First-principles data

| Compound | Symmetry | Theory | Remark | Result |
|---|---|---|---|---|
| Au3V | P4/nmm, #129 | r²SCAN | metallic, and in good metals electrons carry most of the heat | K/G 4.05; longitudinal speed of sound 3.36 km s⁻¹; transverse acoustic velocity 1.45 km s⁻¹; average sound speed v_avg 1.64 km s⁻¹; Debye temp. 190 K; κ_L,min 0.53 W/m·K |
| Ca2ZrTaN4 | P2/m | r²SCAN | - | rigidity modulus 147 GPa; modulus of elasticity in tension 352 GPa; Poisson's ratio σ 0.20; crystal density 6.73 g/cc; bulk modulus of elasticity 194 GPa; universal anisotropy 0.06 |
| CuAl6(PO4)4(OH)8·4H2O | P-1, #2 | r²SCAN | - | electron density-of-states effective mass 14 m0; electron effective density of states (Nc) at room temperature 1.3e+21 per cm³; energy separation to the next conduction band of the same spin 3.96 eV; energy separation to the opposite-spin conduction band minimum 3.95 eV; m*_DOS,h 15 m0; effective density of states in the valence band at room temperature 1.5e+21 per cm³ |
| NbHgCsCl6 | P312, #149 | HSE | - | calculated direct gap E_g^dir 1.64 eV; calculated band-gap energy (incl. SOC) 1.57 eV; calculated min. direct gap (incl. SOC) 1.62 eV |
| La2GeS | R-3m, #166 | r2SCAN+rVV10 | - | wavelength of the reflectance dip 530 nm; reflectance at the dip 28 % |
| Ca5Ga2P6 | Pbam | r²SCAN | - | hole effective mass along [001] 0.23 m0; hole eff. mass (b direction) 1.7 m0; m_h* (∥ a) 47 m0 |
| C16H20O2 | P-1, #2 | r2SCAN + spin-orbit coupling | - | spin splitting of the valence band 0.00 meV; spin-splitting parameter α of the valence band 0.00 eV Å; conduction-band spin splitting 0.00 meV; CB spin-splitting coefficient α 0.00 eV Å |
| NiCoMn2 | P4/mmm, #123 | r²SCAN | - | magnetic moment per atom 2.26 μ_B/atom |
| Au4Pt2La3 | C2/m, #12 | r²SCAN | - | DOS at E_F 0.54 per eV per atom |
| YLi3Te3 | R-3, #148 | HSE | - | calculated direct gap E_g^dir 2.98 eV; calculated band-gap energy (incl. SOC) 2.26 eV; calculated min. direct gap (incl. SOC) 2.80 eV |
| Y2La3SrTe6 | C2/m, #12 | r2SCAN+rVV10 | - | distance between the nearest yttrium and tellurium atoms 3.08 Å; distance between the nearest lanthanum and tellurium atoms 3.19 Å; distance between the nearest strontium and tellurium atoms 3.19 Å |
| NiVTi2 | P4/mmm, #123 | r²SCAN | - | DOS at E_F 1.02 per eV per atom |